We ran r2SCAN-D4//ωB97X-D3(BJ) on the gas-phase reaction e + CH2FCHF2 → CH2FCHF + F⁺ + 2e (parent molecule: 1,1,2-trifluoroethane) and found that its thermochemical threshold energy at 0 K is 22.40 eV.
We ran r²SCAN on a Ga atom (bonded to 5 O at 1.90 to 1.95 Å) in amorphous indium gallium zinc oxide with an atomic ratio of In:Ga:Zn = 2:1:2 (defect-free, quenched sample 3) (remark: such values missed their lab check; a learned potential made the glass) and found that its quadrupole coupling C_Q of ⁷¹Ga is 19.0 MHz and its field-gradient asymmetry η is 0.04.
When the reaction In-O + H2O → In-OH + H-O of one molecule with one In-O bond in glassy InGaZnO4 (at one 2.09 Å bond picked as typical, with the attacked In bonded to 5 O, and the leaving O to 1 Ga, 1 Zn and 1 In at angles of 102° and 137° to the bond) is calculated with PBE0-D3(BJ) on r2SCAN+rVV10 geometries (remark: the same calculation in r2SCAN+rVV10 missed its lab check on reaction energies; a learned potential made the glass; other bonds change too; the search is unsure in glasses with a metal; the attacked bond doesn't fully break; the search may have missed a lower form), the reaction energy (from the free gas and the empty glass, negative if favourable) is 1.21 eV.
We ran PBE0-D3(BJ) on the gas-phase reaction ZnMeI → ZnI + Me and found that its Zn-C distance to the leaving ligand in the reactant is 1.920 Å, its total Wiberg-Mayer bond order to the leaving ligand is 0.62, its relaxed force constant of the bond that breaks is 233 N/m, its Bader charge on the leaving ligand in the reactant is -0.33 e and its electronic dissociation energy to unrelaxed fragments is 337 kJ/mol.
When a surface O atom (bonded to 4 Ga; 1.7 Å below the surface's top heavy atom; one of 4 alike) of bare β-Ga2O3 (010) surface is calculated with PBEsol ΔSCF on r2SCAN+rVV10 geometries (remark: its lab check passed, but had no case like this; the surface is metastable, as it has a lower form), the core-level O 1s binding energy (from the vacuum level, calibrated to one measured line) is 536.61 eV and the core-level O 1s binding-energy shift (relative to the substrate's own line) is 0.18 eV.
We ran transition-state theory on optB88-vdW//r2SCAN+rVV10 on TaCl5 adsorbed on bare W(110) slab (1.13 nm² cell, gas at 10 Pa) (remark: not checked against measurements) and found that its log10 of the equilibrium fractional coverage by the intact molecule, ignoring reactions (250 °C) is 0.0.
When tetragonal ZrO2:Si (P42/nmc, Si at 6.25% of cations) (clamped to the polar phase's (111) plane at -3% biaxial strain, in its own lowest orientation, one quasi-random Zr30Si2O64 cell) is calculated with r2SCAN+rVV10 (remark: this method missed its lab check; the tetragonal cell is distorted, and is tetragonal only on average), the energy relative to the antipolar Pbca film is -94.5 meV per formula unit.
When a Cu(i) center in BN in F-43m (charge -1, no free-carrier scattering, 1e20 defects/cm³) is calculated with HSE06 (partly with r2SCAN force constants) + T-matrix and Boltzmann transport (remark: the same calculation in r2SCAN missed its lab check on dopants that give free carriers; the defect's scattering is probably a little low; from a small supercell, whose images affect the defect strongly), the mean phonon-defect scattering rate from the force-constant change alone (3 THz) is 0.49 ns⁻¹, the mean phonon-defect scattering rate from the force-constant change alone (4 THz) is 1.7 ns⁻¹, the mean phonon-defect scattering rate from the force-constant change alone (6 THz) is 13 ns⁻¹, the mean phonon-defect scattering rate from the force-constant change alone (8 THz) is 120 ns⁻¹, the mean phonon-defect scattering rate from the force-constant change alone (12 THz) is 200 ns⁻¹ and the mean phonon-defect scattering rate from the force-constant change alone (16 THz) is 190 ns⁻¹.
We ran r2SCAN + Boltzmann transport on CdPt2Zn in P4/mmm (remark: this method missed its lab check) and found that its phonon-limited resistivity at 673 K (along a) is 8.92 μΩ cm, its phonon-limited resistivity at 673 K (along c) is 6.21 μΩ cm and its phonon-limited resistivity at 673 K (averaged over directions) is 7.79 μΩ cm.
We ran r2SCAN+rVV10 on one Au atom on free-standing monolayer 1H-MoS2 with two neighbouring S vacancies in the upper face (remark: not checked against measurements) and found that its barrier to pass through the sheet from where it lands (from above) is 5.07 eV and its barrier to pass through the sheet from where it lands (from below) is 2.95 eV.
When the reaction SiCl4(g) → SiCl3* + Cl* (dissociative adsorption) at two neighbouring atoms of a step's edge (bare Si and bare Si) on otherwise H-covered 4H-SiC(000-1) with bilayer steps (2.62 nm² cell) is calculated with r2SCAN+rVV10 (remark: not checked against measurements; a structure isn't fully relaxed; its electronic state is in doubt), the adsorption energy before reaction (negative if bound) is -0.40 eV and the reaction energy (from the separated reactants to the product) is -3.04 eV.
When an O atom (bonded to 1 In, 2 Ga and 1 Zn at 1.86 to 2.25 Å) in amorphous In-Ga-Zn oxide (In:Ga:Zn = 2:3:1) (defect-free, quenched sample 1) is calculated with r²SCAN (remark: such values missed their lab check; a learned potential made the glass), the quadrupole coupling C_Q of ¹⁷O is -1.94 MHz and the field-gradient asymmetry η is 0.50.
When the reaction Al(CH3)* → Al* + CH3* on Al/Ni-terminated NiAl(110) precovered with 12.8 Al per nm² (0.94 nm² cell) is calculated with harmonic transition-state theory on optB88-vdW//rev-vdW-DF2 (remark: the same calculation in rev-vdW-DF2 missed its lab check on clean surfaces' barriers; the surface itself rearranges), the log10 of the backward rate constant in s⁻¹ (300 °C, per site at unit coverages) is 9.4.
When gaseous CuH(dmap)⁻ (singlet, anion of: (1-dimethylamino-2-propoxo)hydridocopper) is calculated with ωB97X-D3(BJ), the zero-point energy is 4.793 eV.
We ran optB88-vdW//rev-vdW-DF2 on BHOC(CH3)(CHC(CH3)(O))(ads) → BOC(CH3)(CHC(CH3)(O))(ads) + H(ads) on Ni(111) (remark: the same calculation in rev-vdW-DF2 missed its lab check) and found that its activation barrier from the adsorbed reactant is 0.26 eV.
When the F(O)–F(i) center in c-In2O3 (charge +1, spin 1/2, about C1 symmetry, nucleus: In with 6 O at 2.11 to 2.21 Å, 4.52 Å from the atom with the most spin) is calculated with HSE06 (remark: the isotropic part lacks core polarization), the isotropic ¹¹⁵In hyperfine coupling a is -192 MHz and the axial ¹¹⁵In hyperfine coupling b (A∥ = a + 2b) is 5.89 MHz.
We ran ωB97M(2)//PBE0-D3(BJ) on the gas-phase reaction BiH2Cl → BiH + HCl (remark: not checked against measurements; spin-orbit coupling is treated only roughly) and found that its reaction enthalpy at 298 K is 69.7 kJ/mol.
We ran harmonic transition-state theory on rev-vdW-DF2 on the reaction Co(CH2CHCH2)(CO)3* → Co(CO)3* + CH2CHCH2* on Si-terminated CoSi2(111) (remark: this method missed its lab check on barriers; DFT didn't follow the whole path) and found that its log10 of the backward rate constant in s⁻¹ (300 °C, per site at unit coverages) is -8.5 and its log10 of the reaction probability per collision from the gas (300 °C) is -7.7.
When the gas-phase reaction Te(NMe2)2 + NH3 → Te(NH2)(NMe2) + HNMe2 is calculated with PBE0-D3(BJ) (remark: not checked against measurements; the barrier from the reactants' complex may be much higher), the activation enthalpy at 298 K (one step, from separated reactants) is 61.8 kJ/mol and the activation entropy at 298 K and 1 bar (one step, from separated reactants) is -154 J/(mol K).
When interstitial oxygen in amorphous gallium zinc oxide (Ga:Zn = 1:5) (at a site where it rests at charge 0 as a peroxide ion, with O bonded to Zn at 2.01 Å, Zn at 2.05 Å, Zn at 2.08 Å, and O bonded to Zn at 2.00 Å, Zn at 2.14 Å, Fermi level at the conduction band minimum, against ½O2) is calculated with HISS (remark: a learned potential made the glass; not checked against measurements, and a related check on crystals missed; one site in one model), the formation energy (charge 0) is 0.57 eV.
We ran r2SCAN+rVV10 on the reaction O-H* + Ta(NMe2)5 → O-Ta(NMe2)4* + HNMe2 (Ta(NMe2)5 = pentakis(dimethylamido)tantalum) on amorphous Al2O3 with 7.2 OH per nm² (1.11 nm² cell) (remark: one patch of a glass that a learned potential made; other bonds change too; the slab has a lower form) and found that its length of the new Ta-O bond in the product is 1.88 Å.
We ran r2SCAN with semicore states on an In atom (bonded to 5 O at 2.07 to 2.28 Å) in amorphous indium gallium zinc oxide with an atomic ratio of In:Ga:Zn = 2:2:1 (defect-free, quenched sample 6) (remark: such values missed their lab check, which had only other elements; a learned potential made the glass) and found that its quadrupole coupling C_Q of ¹¹⁵In is -217 MHz.
When the silyl-transfer reaction SiH3N(CH3)2 + SiH2Cl2 → CH3N(CH3)SiH2SiHCl2 + H2 in the gas phase is calculated with r2SCAN-D4//ωB97X-D3(BJ) (remark: not checked against measurements), the reaction enthalpy at 298 K is 3.0 kJ/mol.
We ran r2SCAN with HSE06 band edges on a Zn(i) center in Al7N8Sc in Cm (an ordered alloy) (remark: a lower state may be missing) and found that its zero phonon line (hole capture at charge 0) is 3.58 eV, its relaxation energy (hole capture at charge 0) is 0.89 eV, its mean phonon energy (hole capture at charge 0) is 69 meV, its lower bound on the Huang Rhys factor (hole capture at charge 0) is 13.0, its classical barrier to nonradiative capture (hole capture at charge 0) is 2.02 eV and its emission width at 300 K (hole capture at charge 0) is 0.63 eV.